Relaxed structures from a DFT study of these cases:
- an In vacancy with added 2 H near the interface of amorphous Al2O3 on bixbyite In2O3(001)
- an In vacancy near the interface of amorphous Al2O3 on bixbyite In2O3(001)

They can include metastable forms and reference structures, such as a clean host or a free molecule. Learned potentials proposed many of the starting structures, and made any amorphous part.

A periodic cell (Al44H2In47O138, charge +1), relaxed in r2SCAN:
231
Lattice="10.1571 0 0 0 10.1571 0 0 0 26.5713" pbc="T T T"
O 6.586 4.007 0.117
O 1.978 4.534 0.186
O 3.892 9.402 0.318
In 2.669 7.713 0.911
In 0.114 4.938 1.016
In 7.903 2.662 1.138
In 7.617 7.707 1.133
In 0.231 9.783 1.067
In 5.292 0.519 1.242
In 2.734 2.796 1.162
In 5.33 5.388 1.173
O 9.337 1.202 2.104
O 1.198 6.408 2.127
O 6.335 9.062 2.129
O 4.226 3.997 2.201
O 4.017 6.758 2.288
O 1.743 9.123 2.406
O 3.676 1.315 2.514
O 8.789 4.119 2.481
O 6.789 6.288 2.506
O 9.091 8.608 2.474
O 6.529 1.695 2.621
O 1.407 3.607 2.63
In 7.857 0.091 3.318
In 2.675 5.223 3.271
In 5.545 7.716 3.641
In 4.943 2.654 3.723
In 10.019 2.663 3.657
In 0.517 7.739 3.651
In 2.693 0.133 3.959
In 7.827 5.209 4.042
O 4.049 8.7 4.733
O 1.383 1.691 4.809
O 6.474 3.655 4.799
O 8.789 1.246 4.877
O 3.683 4.131 4.864
O 1.777 6.345 4.865
O 9.151 6.797 4.863
O 6.836 9.164 4.853
O 6.382 6.428 5.248
O 1.292 9.101 5.211
O 4.138 1.318 5.253
O 9.242 4.028 5.261
In 0.205 0.5 6.222
In 2.724 2.701 6.178
In 7.822 2.667 6.193
In 5.236 4.883 6.178
In 0.217 5.578 6.219
In 2.726 7.767 6.196
In 7.81 7.787 6.223
In 5.277 9.952 6.171
O 6.399 1.328 7.171
O 1.323 4.055 7.16
O 4.163 6.429 7.198
O 9.241 9.132 7.199
O 6.818 4.09 7.5
O 3.704 9.207 7.518
O 1.762 1.298 7.556
O 4.08 3.64 7.619
O 1.404 6.815 7.646
O 6.473 8.741 7.633
O 9.162 1.777 7.701
O 8.817 6.386 7.71
In 7.818 0.163 8.419
In 2.746 5.223 8.428
In 5.598 2.663 8.723
In 4.928 7.808 8.732
In 0.586 2.752 8.755
In 10.065 7.806 8.784
In 7.656 5.234 8.991
In 2.738 0.209 9.055
O 1.382 8.877 9.818
O 6.875 1.325 9.942
O 4.065 1.737 9.917
O 9.16 3.911 9.859
O 1.844 4.051 9.898
O 3.723 6.419 9.943
O 6.564 6.838 9.866
O 8.75 9.135 9.952
O 6.347 4.074 10.267
O 4.135 9.168 10.281
O 1.257 1.396 10.364
H 9.699 4.502 10.429
O 9.839 6.604 10.847
In 2.66 7.874 11.197
In 5.21 0.551 11.303
In 2.689 2.741 11.272
In 7.783 2.786 11.312
In 5.252 5.633 11.273
In 0.125 10.035 11.305
In 7.779 7.812 11.374
O 0.807 6.664 11.849
O 4.101 4.111 12.193
O 6.253 9.143 12.232
O 9.144 1.394 12.336
O 6.367 1.839 12.606
O 6.731 6.413 12.62
O 1.676 9.19 12.628
O 8.608 4.05 12.749
O 3.905 6.928 12.663
O 9.063 8.871 12.695
O 3.549 1.398 12.857
O 1.528 3.53 13.111
In 7.614 0.18 13.428
In 2.711 5.364 13.394
In 4.915 2.797 13.838
H 2.043 3.028 13.767
In 0.342 7.757 13.775
In 9.784 2.767 13.947
In 5.446 7.787 13.942
In 7.838 5.339 14.163
In 2.478 0.11 14.26
O 3.787 4.34 14.838
O 1.768 6.517 14.897
O 8.835 7.033 14.86
O 6.896 9.015 14.883
O 4.076 9.082 15.002
O 1 1.523 15.086
O 6.658 3.596 15.093
O 8.611 1.163 15.19
O 5.738 1.29 15.166
O 6.028 6.164 15.253
O 9.284 4.194 15.427
O 1.02 9.034 15.398
Al 7.184 2.029 15.799
Al 7.943 8.131 15.921
Al 4.707 0.205 16.057
Al 10.079 0.231 16.091
O 3.279 1.228 16.277
Al 6.012 4.761 16.27
O 1.603 3.947 16.431
Al 3.155 4.806 16.407
Al 1.646 7.385 16.532
Al 1.839 2.133 16.751
Al 0.037 4.816 16.772
O 9.073 9.102 16.908
O 4.645 4.037 17.174
O 0.147 6.548 17.197
O 7 7.634 17.317
O 7.448 4.897 17.384
O 3.004 6.274 17.388
O 0.555 1.129 17.545
O 5.605 10.003 17.5
O 7.296 2.105 17.551
O 1.415 8.571 17.916
Al 9.823 8.139 18.303
Al 7.998 3.506 18.425
O 9.77 3.995 18.39
Al 7.443 6.338 18.377
Al 5.838 8.442 18.435
O 2.389 2.836 18.499
Al 4.126 3.184 18.635
Al 6.506 0.864 18.702
O 4.15 8.201 18.861
O 5.909 6.489 19.198
Al 2.545 8.75 19.23
Al 0.702 0.71 19.282
Al 3.789 6.423 19.267
O 4.971 1.79 19.38
O 8.758 6.976 19.397
Al 1.067 3.59 19.488
O 6.804 9.413 19.544
O 9.716 9.508 19.605
O 2.401 0.264 19.75
O 6.863 3.91 19.689
O 4.161 4.593 19.68
O 7.676 1.446 20.014
O 2.173 7.221 20.029
O 0.251 2.175 20.206
O 1.803 4.716 20.632
Al 5.884 5.289 20.592
Al 8.198 9.862 20.647
Al 3.924 0.986 20.78
Al 6.49 2.565 20.917
O 4.369 6.367 21.163
Al 8.496 6.83 21.217
Al 1.547 6.325 21.412
O 3.08 2.423 21.504
Al 3.606 4.215 21.488
O 5.55 1.21 21.732
Al 9.319 2.285 21.659
O 7.251 5.719 21.654
O 5.423 3.933 21.762
O 7.842 8.406 21.778
O 3.729 9.484 21.752
O 9.995 6.175 21.921
O 9.143 0.542 22.025
O 7.787 2.994 22.066
Al 4.008 7.726 22.212
O 0.226 3.394 22.579
O 2.349 7.312 22.706
O 1.472 0.929 22.936
Al 1.907 2.797 22.929
Al 6.91 4.224 23.075
O 2.816 4.455 23.072
Al 2.923 10.134 23.183
Al 6.93 8.304 23.35
Al 10.146 0.042 23.394
Al 9.952 4.987 23.351
Al 5.717 1.173 23.48
O 5.213 7.756 23.511
O 0.114 8.534 23.92
O 6.892 10.019 23.991
O 4.089 0.905 24.106
O 6.166 2.725 24.145
O 8.423 4.689 24.106
O 6.113 5.395 24.133
O 7.955 7.372 24.411
O 0.884 5.843 24.475
Al 1.75 7.625 24.46
O 2.522 9.27 24.606
O 1.712 2.997 24.697
O 9.487 1.011 24.78
Al 4.86 6.357 24.899
Al 2.438 4.783 25.021
Al 7.497 5.784 25.237
O 3.148 6.75 25.31
Al 7.923 0.327 25.388
Al 9.458 7.755 25.38
Al 0.472 2.168 25.607
Al 5.349 3.213 25.629
O 4.234 4.589 25.556
Al 3.23 0.405 25.735
O 6.068 6.738 26.271
O 0.896 8.025 26.292
O 8.623 9.122 26.312
O 4.252 1.944 26.422
O 1.597 1.072 26.547
O 6.94 1.168 26.513
O 8.815 6.314 26.506
O 9.606 3.172 26.564

A periodic cell (Al44H2In47O138, net moment 1 μB), relaxed in r2SCAN:
231
Lattice="10.1571 0 0 0 10.1571 0 0 0 26.5713" pbc="T T T"
O 6.59 4.019 0.096
O 1.972 4.524 0.174
O 3.893 9.401 0.306
In 2.666 7.715 0.915
In 0.117 4.934 1.023
In 7.902 2.666 1.134
In 7.622 7.708 1.135
In 0.23 9.786 1.068
In 5.29 0.519 1.24
In 2.736 2.797 1.164
In 5.339 5.393 1.181
O 9.335 1.206 2.09
O 1.203 6.412 2.118
O 6.336 9.063 2.12
O 4.231 3.995 2.19
O 4.02 6.758 2.28
O 1.745 9.125 2.395
O 3.676 1.316 2.505
O 8.787 4.121 2.47
O 6.796 6.289 2.498
O 9.096 8.612 2.462
O 6.529 1.698 2.607
O 1.404 3.614 2.621
In 7.858 0.093 3.319
In 2.68 5.226 3.275
In 5.549 7.718 3.646
In 4.947 2.654 3.724
In 10.021 2.664 3.659
In 0.518 7.739 3.651
In 2.697 0.133 3.961
In 7.83 5.209 4.043
O 4.047 8.702 4.726
O 1.388 1.691 4.802
O 6.479 3.654 4.793
O 6.837 9.164 4.846
O 8.793 1.245 4.869
O 3.688 4.129 4.856
O 1.777 6.345 4.86
O 9.152 6.796 4.85
O 4.142 1.318 5.245
O 6.384 6.427 5.238
O 1.293 9.101 5.203
O 9.247 4.025 5.251
In 0.208 0.497 6.224
In 2.727 2.7 6.18
In 7.825 2.666 6.195
In 5.239 4.885 6.18
In 0.218 5.577 6.22
In 2.729 7.767 6.197
In 7.815 7.785 6.223
In 5.28 9.953 6.175
O 6.402 1.328 7.172
O 1.325 4.052 7.157
O 4.165 6.429 7.194
O 9.249 9.129 7.202
O 6.822 4.09 7.497
O 3.707 9.207 7.517
O 1.764 1.296 7.554
O 4.082 3.639 7.616
O 1.411 6.814 7.645
O 6.479 8.74 7.629
O 9.164 1.776 7.697
O 8.824 6.381 7.698
In 7.824 0.157 8.421
In 2.75 5.222 8.43
In 5.601 2.662 8.723
In 4.935 7.804 8.732
In 0.586 2.751 8.756
In 10.07 7.796 8.787
In 7.661 5.234 8.99
In 2.741 0.205 9.056
O 1.385 8.87 9.828
O 6.884 1.317 9.948
O 4.07 1.734 9.922
O 9.167 3.909 9.867
O 1.845 4.05 9.9
O 3.725 6.415 9.948
O 6.566 6.835 9.873
O 8.758 9.123 9.96
O 6.353 4.065 10.272
O 4.141 9.166 10.284
O 1.26 1.391 10.365
H 9.706 4.509 10.431
O 9.865 6.572 10.886
In 2.67 7.872 11.2
In 5.226 0.545 11.295
In 2.693 2.736 11.268
In 7.792 2.785 11.312
In 5.258 5.628 11.27
In 0.128 10.029 11.305
In 7.79 7.797 11.378
O 0.844 6.642 11.893
O 4.1 4.109 12.193
O 6.259 9.135 12.24
O 9.153 1.389 12.349
O 6.375 1.835 12.614
O 6.733 6.407 12.633
O 1.676 9.185 12.641
O 3.91 6.932 12.676
O 9.07 8.862 12.708
O 8.613 4.044 12.762
O 3.546 1.402 12.873
O 1.528 3.522 13.121
In 7.622 0.174 13.425
In 2.699 5.367 13.372
In 4.917 2.805 13.829
H 2.057 3.019 13.764
In 0.352 7.75 13.783
In 5.447 7.793 13.94
In 9.79 2.763 13.951
In 7.841 5.341 14.165
In 2.483 0.11 14.258
O 3.792 4.359 14.829
O 1.784 6.496 14.935
O 8.844 7.029 14.879
O 6.897 9.021 14.891
O 4.073 9.086 15.021
O 1.006 1.516 15.101
O 6.66 3.602 15.098
O 8.615 1.163 15.202
O 5.733 1.3 15.178
O 6.035 6.179 15.269
O 9.285 4.19 15.44
O 1.028 9.025 15.415
Al 7.185 2.032 15.797
Al 7.941 8.131 15.924
Al 4.703 0.215 16.065
Al 10.08 0.231 16.095
O 3.284 1.238 16.312
Al 6.001 4.765 16.265
O 1.607 3.953 16.445
Al 3.143 4.837 16.386
Al 1.645 7.401 16.538
Al 1.838 2.136 16.758
Al 0.042 4.824 16.773
O 9.073 9.102 16.915
O 4.631 4.051 17.169
O 0.151 6.554 17.214
O 7.001 7.645 17.327
O 7.438 4.903 17.386
O 3.006 6.284 17.408
O 5.603 10.006 17.507
O 0.549 1.132 17.552
O 7.295 2.108 17.553
O 1.412 8.58 17.93
Al 9.82 8.138 18.307
Al 7.994 3.514 18.418
O 9.764 4.001 18.393
Al 7.436 6.342 18.377
Al 5.834 8.447 18.439
O 2.38 2.832 18.51
Al 4.115 3.187 18.622
Al 6.505 0.868 18.702
O 4.147 8.208 18.874
O 5.902 6.491 19.198
Al 2.542 8.752 19.242
Al 0.697 0.71 19.284
Al 3.781 6.423 19.257
O 4.968 1.798 19.38
O 8.751 6.977 19.401
Al 1.058 3.59 19.486
O 6.797 9.416 19.551
O 9.71 9.508 19.612
O 6.861 3.911 19.688
O 4.156 4.591 19.676
O 2.397 0.267 19.757
O 7.673 1.445 20.018
O 2.168 7.223 20.036
O 0.244 2.174 20.206
O 1.795 4.718 20.626
Al 5.878 5.288 20.588
Al 8.193 9.862 20.65
Al 3.92 0.989 20.776
Al 6.482 2.566 20.913
O 4.361 6.362 21.163
Al 8.491 6.829 21.218
Al 1.544 6.322 21.418
O 3.076 2.425 21.5
Al 3.601 4.218 21.48
O 7.245 5.718 21.649
O 5.544 1.21 21.729
Al 9.308 2.283 21.654
O 3.726 9.483 21.747
O 5.416 3.932 21.758
O 7.838 8.405 21.778
O 9.989 6.172 21.92
O 9.136 0.542 22.026
O 7.778 2.994 22.063
Al 4.002 7.724 22.21
O 0.217 3.394 22.572
O 2.343 7.316 22.706
O 1.468 0.927 22.923
Al 1.899 2.799 22.918
Al 6.904 4.224 23.072
O 2.802 4.461 23.057
Al 2.918 10.133 23.177
Al 10.143 0.042 23.392
Al 9.944 4.984 23.35
Al 6.925 8.302 23.351
Al 5.714 1.173 23.477
O 5.209 7.758 23.505
O 0.106 8.533 23.912
O 6.89 10.019 23.987
O 4.085 0.903 24.097
O 6.16 2.726 24.137
O 8.415 4.686 24.102
O 6.109 5.399 24.122
O 7.951 7.366 24.405
O 0.879 5.839 24.467
Al 1.744 7.626 24.464
O 2.516 9.272 24.6
O 1.708 2.995 24.683
O 9.485 1.014 24.773
Al 4.854 6.348 24.898
Al 2.433 4.783 25.014
Al 7.489 5.777 25.242
O 3.143 6.746 25.299
Al 7.922 0.33 25.384
Al 9.451 7.753 25.376
O 4.228 4.583 25.534
Al 0.472 2.171 25.604
Al 5.346 3.213 25.625
Al 3.228 0.408 25.731
O 6.061 6.735 26.262
O 0.895 8.02 26.276
O 8.62 9.123 26.302
O 4.25 1.944 26.413
O 1.597 1.073 26.536
O 6.934 1.178 26.498
O 8.812 6.314 26.5
O 9.601 3.177 26.551

A periodic cell (Al44H2In47O138, charge -1), relaxed in r2SCAN:
231
Lattice="10.1571 0 0 0 10.1571 0 0 0 26.5713" pbc="T T T"
O 6.55 4.008 0.129
O 1.945 4.515 0.189
O 3.867 9.409 0.332
In 2.644 7.714 0.928
In 0.09 4.932 1.038
In 7.875 2.662 1.145
In 7.594 7.711 1.147
In 0.204 9.789 1.077
In 2.706 2.796 1.188
In 5.306 5.393 1.196
In 5.263 0.527 1.259
O 9.308 1.209 2.092
O 1.183 6.41 2.125
O 6.304 9.064 2.128
O 4.196 3.999 2.214
O 3.991 6.759 2.301
O 1.718 9.129 2.408
O 3.643 1.318 2.527
O 8.754 4.121 2.473
O 6.762 6.293 2.501
O 9.068 8.623 2.465
O 6.492 1.702 2.622
O 1.367 3.616 2.638
In 7.825 0.098 3.33
In 2.648 5.221 3.304
In 9.984 2.663 3.678
In 0.487 7.74 3.656
In 5.509 7.725 3.657
In 4.908 2.657 3.755
In 2.66 0.138 3.985
In 7.787 5.205 4.046
O 4.006 8.704 4.743
O 1.358 1.698 4.818
O 6.447 3.656 4.801
O 9.106 6.793 4.795
O 6.788 9.168 4.843
O 8.751 1.258 4.856
O 3.652 4.124 4.882
O 1.739 6.351 4.866
O 9.209 4.023 5.245
O 6.322 6.424 5.223
O 1.256 9.104 5.21
O 4.096 1.315 5.263
In 0.176 0.508 6.238
In 2.687 2.696 6.234
In 7.792 2.684 6.232
In 5.215 4.881 6.219
In 0.167 5.572 6.22
In 2.687 7.768 6.22
In 7.761 7.771 6.206
In 5.237 9.961 6.205
O 6.349 1.353 7.17
O 1.28 4.053 7.168
O 4.113 6.43 7.2
O 9.197 9.117 7.16
O 6.79 4.123 7.51
O 3.651 9.21 7.541
O 1.728 1.292 7.593
O 9.148 1.717 7.627
O 4.057 3.64 7.633
O 8.749 6.373 7.553
O 1.361 6.81 7.638
O 6.428 8.751 7.614
In 7.78 0.177 8.408
In 2.711 5.213 8.452
In 4.886 7.801 8.745
In 9.995 7.802 8.721
In 5.59 2.701 8.782
In 0.507 2.773 8.827
In 7.751 5.221 9.044
In 2.706 0.21 9.119
O 9.03 3.685 9.725
O 6.462 6.842 9.822
O 6.841 1.298 9.936
O 1.845 4.047 9.919
O 1.358 8.749 9.89
O 8.745 9.161 9.922
O 4.037 1.761 9.953
O 3.675 6.404 9.973
O 6.347 4.081 10.289
O 9.221 6.447 10.32
O 4.128 9.178 10.305
O 1.273 1.346 10.381
H 9.648 5.627 10.616
In 5.235 0.586 11.314
In 7.904 2.81 11.277
In 5.28 5.621 11.282
In 2.736 7.849 11.276
In 7.709 7.821 11.297
In 0.138 9.99 11.303
In 2.648 2.758 11.373
H 0.69 5.66 12.105
O 4.21 4.066 12.236
O 6.292 9.17 12.232
O 9.239 1.368 12.375
O 1.234 6.403 12.413
O 6.487 1.851 12.596
O 6.805 6.397 12.606
O 9.107 8.762 12.641
O 8.768 4.096 12.722
O 4.013 6.907 12.703
O 1.7 9.14 12.679
O 3.671 1.316 12.852
O 1.633 3.585 13.042
In 7.707 0.192 13.417
In 2.822 5.267 13.467
In 4.991 2.776 13.808
In 0.39 7.777 13.847
In 10.052 2.827 13.882
In 5.524 7.798 13.92
In 7.925 5.31 14.156
In 2.555 0.122 14.264
O 4.148 4.504 14.942
O 8.95 6.988 14.915
O 6.994 9.01 14.855
O 4.159 9.112 15.012
O 1.062 1.434 15.118
O 6.735 3.611 15.053
O 8.683 1.134 15.216
O 5.823 1.313 15.183
O 2.145 6.311 15.271
O 6.232 6.27 15.275
O 9.37 4.154 15.432
O 1.13 8.936 15.464
Al 7.29 2.063 15.781
Al 7.95 8.068 15.923
Al 4.774 0.242 16.06
Al 10.116 0.208 16.101
Al 5.866 4.766 16.103
O 3.356 1.255 16.318
Al 3.121 5.008 16.356
O 1.685 3.932 16.454
Al 1.728 7.385 16.669
Al 1.895 2.129 16.758
Al 0.109 4.806 16.769
O 9.114 9.053 16.902
O 4.63 4.112 17.227
O 7.388 4.909 17.34
O 0.209 6.533 17.262
O 6.999 7.683 17.361
O 5.627 10.03 17.527
O 0.594 1.114 17.556
O 7.341 2.113 17.556
O 3.059 6.295 17.621
O 1.427 8.586 18.013
Al 9.823 8.117 18.322
Al 7.982 3.569 18.373
O 9.775 4.001 18.382
Al 7.389 6.324 18.354
Al 5.842 8.484 18.469
O 2.392 2.813 18.551
Al 4.118 3.224 18.629
Al 6.535 0.897 18.709
O 4.178 8.26 18.978
O 5.89 6.493 19.234
Al 0.709 0.707 19.286
Al 3.828 6.437 19.317
Al 2.558 8.761 19.324
O 4.995 1.833 19.409
O 8.722 6.956 19.399
Al 1.061 3.589 19.486
O 6.808 9.444 19.574
O 9.708 9.507 19.625
O 6.896 3.924 19.708
O 4.175 4.581 19.747
O 2.403 0.285 19.804
O 7.692 1.452 20.057
O 2.193 7.251 20.134
O 0.247 2.171 20.213
O 1.784 4.712 20.648
Al 5.885 5.274 20.609
Al 8.2 9.862 20.663
Al 3.923 1.003 20.787
Al 6.479 2.566 20.918
O 4.379 6.356 21.219
Al 8.48 6.818 21.212
O 3.079 2.423 21.548
Al 3.607 4.213 21.509
Al 1.543 6.308 21.458
Al 9.281 2.277 21.633
O 5.539 1.207 21.748
O 7.242 5.714 21.688
O 5.426 3.924 21.795
O 7.834 8.396 21.79
O 3.72 9.483 21.783
O 9.979 6.173 21.941
O 9.132 0.538 22.045
O 7.763 2.983 22.096
Al 3.987 7.726 22.233
O 0.191 3.387 22.581
O 2.341 7.302 22.76
Al 1.873 2.8 22.923
O 1.456 0.93 22.952
Al 6.89 4.223 23.087
O 2.781 4.468 23.078
Al 2.91 10.143 23.199
Al 10.132 0.045 23.409
Al 9.924 4.98 23.361
Al 6.914 8.297 23.354
Al 5.705 1.174 23.492
O 5.195 7.759 23.538
O 0.091 8.535 23.935
O 6.878 10.015 23.998
O 4.081 0.9 24.129
O 8.4 4.686 24.128
O 6.146 2.721 24.17
O 6.089 5.391 24.151
O 7.933 7.368 24.423
O 0.858 5.835 24.491
Al 1.731 7.633 24.49
O 2.495 9.284 24.624
O 1.686 2.995 24.694
O 9.468 1.009 24.797
Al 4.835 6.358 24.913
Al 2.405 4.774 25.027
Al 7.472 5.783 25.253
Al 7.902 0.326 25.397
O 3.127 6.763 25.351
Al 9.433 7.753 25.39
O 4.199 4.589 25.55
Al 0.449 2.174 25.616
Al 5.317 3.218 25.639
Al 3.208 0.413 25.751
O 6.041 6.736 26.283
O 0.871 8.026 26.298
O 8.597 9.12 26.315
O 4.223 1.952 26.437
O 6.914 1.165 26.519
O 8.79 6.316 26.518
O 1.575 1.08 26.557
O 9.574 3.179 26.561

A periodic cell (Al44H2In47O138, charge -1), relaxed in r2SCAN:
231
Lattice="10.1571 0 0 0 10.1571 0 0 0 26.5713" pbc="T T T"
O 6.552 4.011 0.123
O 1.948 4.506 0.186
O 3.873 9.41 0.33
In 2.649 7.716 0.936
In 0.098 4.929 1.048
In 7.879 2.664 1.149
In 0.209 9.792 1.083
In 2.715 2.795 1.197
In 5.32 5.396 1.209
In 7.602 7.714 1.155
In 5.267 0.528 1.265
O 9.312 1.211 2.095
O 1.195 6.41 2.127
O 6.312 9.067 2.135
O 4.208 3.998 2.216
O 4.001 6.761 2.306
O 1.726 9.13 2.409
O 3.653 1.32 2.532
O 8.759 4.121 2.477
O 6.775 6.295 2.51
O 9.077 8.624 2.468
O 6.499 1.706 2.626
O 1.375 3.618 2.644
In 7.833 0.1 3.344
In 2.663 5.221 3.318
In 9.993 2.66 3.69
In 0.496 7.737 3.661
In 5.523 7.724 3.673
In 4.923 2.662 3.769
In 2.673 0.136 3.991
In 7.802 5.205 4.058
O 1.368 1.691 4.822
O 6.464 3.656 4.826
O 9.117 6.795 4.802
O 4.015 8.701 4.751
O 8.76 1.258 4.866
O 3.676 4.128 4.891
O 1.747 6.351 4.872
O 6.804 9.16 4.855
O 9.225 4.026 5.247
O 6.339 6.421 5.235
O 1.266 9.1 5.208
O 4.111 1.312 5.266
In 0.182 0.487 6.245
In 2.7 2.697 6.232
In 0.175 5.579 6.237
In 2.688 7.767 6.234
In 7.781 7.755 6.234
In 5.252 9.958 6.213
In 7.813 2.703 6.26
In 5.255 4.88 6.255
O 6.365 1.356 7.172
O 1.289 4.047 7.163
O 4.122 6.427 7.202
O 9.218 9.088 7.19
O 3.669 9.203 7.545
O 1.744 1.283 7.588
O 9.165 1.708 7.624
O 4.072 3.641 7.632
O 6.836 4.137 7.579
O 8.761 6.339 7.57
O 6.439 8.743 7.623
O 1.365 6.814 7.656
In 7.796 0.165 8.39
In 2.71 5.219 8.447
In 4.899 7.782 8.749
In 5.598 2.714 8.782
In 0.532 2.755 8.817
In 9.972 7.744 8.815
In 2.709 0.193 9.111
In 7.882 5.222 9.173
O 9.044 3.565 9.781
O 6.448 6.818 9.843
O 6.792 1.245 9.922
O 1.877 4.014 9.891
O 1.363 8.761 9.896
O 4.045 1.744 9.95
O 3.672 6.396 9.977
O 8.754 9.257 9.954
O 6.377 4.054 10.335
O 4.127 9.159 10.307
O 1.281 1.34 10.385
O 9.239 6.48 10.418
In 7.846 2.66 11.201
In 5.215 0.545 11.315
In 2.65 2.739 11.347
In 5.277 5.613 11.274
In 7.764 7.792 11.272
In 2.725 7.851 11.274
In 0.144 10.007 11.306
H 0.485 6.245 11.594
H 9.262 4.651 11.975
O 4.177 4.064 12.214
O 6.301 9.139 12.232
O 1.17 6.481 12.281
O 9.232 1.41 12.411
O 6.483 1.829 12.61
O 8.748 4.153 12.634
O 6.802 6.381 12.632
O 3.98 6.888 12.713
O 9.11 8.807 12.67
O 1.705 9.187 12.685
O 3.673 1.312 12.852
O 1.593 3.547 13.021
In 7.699 0.166 13.42
In 2.734 5.258 13.39
In 4.963 2.786 13.785
In 0.406 7.788 13.822
In 10.077 2.759 13.915
In 5.507 7.793 13.904
In 7.888 5.373 14.197
In 2.566 0.118 14.268
O 4.108 4.51 14.896
O 8.939 7.029 14.908
O 6.959 9.027 14.878
O 6.742 3.628 15.012
O 4.156 9.103 15.012
O 1.07 1.409 15.138
O 8.684 1.158 15.214
O 5.791 1.339 15.186
O 2.065 6.295 15.213
O 9.374 4.191 15.334
O 6.19 6.277 15.291
O 1.125 8.922 15.471
Al 7.266 2.065 15.766
Al 7.945 8.1 15.93
Al 4.774 0.23 16.06
Al 10.123 0.197 16.114
Al 5.835 4.757 16.084
O 3.35 1.233 16.337
Al 3.085 4.996 16.304
O 1.656 3.911 16.423
Al 1.693 7.38 16.64
Al 0.089 4.803 16.729
Al 1.897 2.115 16.777
O 9.106 9.069 16.91
O 4.603 4.092 17.192
O 0.177 6.522 17.239
O 7.384 4.895 17.313
O 7.013 7.679 17.363
O 7.319 2.11 17.539
O 5.632 10.013 17.52
O 0.587 1.107 17.565
O 3.031 6.285 17.568
O 1.404 8.566 18.008
O 9.759 3.983 18.337
Al 7.39 6.307 18.341
Al 9.806 8.111 18.326
Al 7.966 3.556 18.362
O 2.38 2.815 18.534
Al 5.838 8.463 18.47
Al 4.108 3.219 18.611
Al 6.521 0.887 18.703
O 4.159 8.245 18.943
O 5.885 6.491 19.213
Al 0.693 0.699 19.295
Al 3.801 6.428 19.288
Al 2.545 8.752 19.309
O 4.98 1.828 19.394
O 8.718 6.943 19.395
Al 1.043 3.588 19.464
O 6.788 9.437 19.581
O 9.692 9.5 19.628
O 6.884 3.93 19.691
O 4.161 4.583 19.721
O 2.39 0.275 19.796
O 7.678 1.452 20.04
O 2.185 7.237 20.117
O 0.231 2.175 20.203
O 1.768 4.709 20.62
Al 5.874 5.284 20.6
Al 8.184 9.861 20.665
Al 3.917 0.998 20.781
Al 6.471 2.571 20.908
O 4.373 6.36 21.198
Al 8.478 6.816 21.212
O 3.072 2.42 21.532
Al 3.597 4.208 21.488
Al 1.544 6.297 21.456
Al 9.278 2.282 21.635
O 5.535 1.211 21.74
O 7.234 5.714 21.677
O 5.415 3.927 21.777
O 7.832 8.394 21.79
O 3.718 9.484 21.774
O 9.978 6.17 21.938
O 9.124 0.543 22.04
O 7.757 2.99 22.08
Al 3.986 7.724 22.226
O 0.186 3.388 22.576
O 2.339 7.306 22.751
O 1.453 0.928 22.941
Al 1.869 2.801 22.913
O 2.761 4.477 23.047
Al 6.887 4.226 23.081
Al 2.908 10.141 23.195
Al 10.128 0.046 23.406
Al 9.924 4.98 23.361
Al 6.912 8.296 23.357
Al 5.704 1.175 23.486
O 5.193 7.758 23.529
O 0.091 8.537 23.933
O 6.878 10.018 23.996
O 4.079 0.903 24.121
O 8.398 4.686 24.122
O 6.092 5.397 24.143
O 6.145 2.725 24.16
O 7.933 7.368 24.424
O 0.859 5.835 24.488
Al 1.731 7.634 24.49
O 2.498 9.284 24.621
O 1.686 2.998 24.683
O 9.469 1.014 24.793
Al 4.832 6.35 24.914
Al 2.402 4.775 25.026
Al 7.471 5.782 25.255
O 3.126 6.76 25.345
Al 7.903 0.33 25.397
Al 9.433 7.755 25.393
O 4.195 4.581 25.524
Al 0.454 2.178 25.616
Al 5.318 3.216 25.636
Al 3.212 0.414 25.75
O 6.039 6.731 26.282
O 0.875 8.026 26.296
O 8.599 9.124 26.315
O 4.226 1.951 26.435
O 6.915 1.172 26.516
O 8.791 6.317 26.519
O 1.579 1.082 26.553
O 9.576 3.182 26.559
